Computed values

Within HSE12, the yttrium orthoaluminate perovskite(001) surface (7.7-Å-thick slab) is found to have an E<sub>vac</sub> − E<sub>VBM</sub> of 7.6 eV.

the anatase-type TaNO(110) surface (9.7-Å-thick slab) was studied in WC, where its E<sub>vac</sub> − E<sub>VBM</sub> equals 6.3 eV.

the orthorhombic YNbIr<sub>2</sub>Sb<sub>2</sub>(010) surface (No. 31) (9.0-Å-thick slab) was studied in hybrid DFT (HSE06), where its E<sub>vac</sub> − E<sub>VBM</sub> equals 3.5 eV.

The (11-20) surface of RbMgIrCl6 (P312) (12.5 Å film) was studied in hybrid DFT (HSE06), where its E<sub>vac</sub> − E<sub>VBM</sub> equals 7.2 eV.

The (100) surface of Ba5Se4Te (Immm) (7.0 Å film) was studied in DFT (r2SCAN), where its E<sub>vac</sub> − E<sub>VBM</sub> equals 3.7 eV.

Within DFT (r2SCAN), a film, in (11-20) orientation, of CaZrP<sub>2</sub> (film thickness ~9 Å, plane indexed on the ordered lattice, Mg replacing the outermost Ca atoms) is found to have an E<sub>vac</sub> − E<sub>VBM</sub> of 4.5 eV.

Within DFT (LDA), the monoclinic Bi<sub>3</sub>AsTe<sub>3</sub>(010) surface (No. 11) (4.3-Å-thick slab) is found to have an E<sub>vac</sub> − E<sub>VBM</sub> of 4.8 eV.

Within DFT (PBEsol), the (010) facet of orthorhombic silver indium telluride (AgInTe<sub>2</sub>) (No. 33) (4.5-Å-thick slab) is found to have an E<sub>vac</sub> − E<sub>VBM</sub> of 5.4 eV.

the tetragonal Mg<sub>2</sub>CdZnSe<sub>4</sub>(100) surface (No. 121) (5.9-Å-thick slab) was studied in HISS, where its E<sub>vac</sub> − E<sub>VBM</sub> equals 6.9 eV.

The (010) facet of rhodium(III) oxide(II) (10.3-Å-thick slab) was studied in HSE12, where its E<sub>vac</sub> − E<sub>VBM</sub> equals 6.3 eV.

A (010)-oriented surface of double perovskite La2NiO6Ru (film thickness 5.6 Å) was studied in r2SCAN+rVV10, where its E<sub>vac</sub> − E<sub>VBM</sub> equals 4.5 eV.

Within DFT (LDA), the hexagonal BaPdO<sub>3</sub>(10-10) surface (No. 186) (19.6-Å-thick slab) is found to have an E<sub>vac</sub> − E<sub>VBM</sub> of 3.7 eV.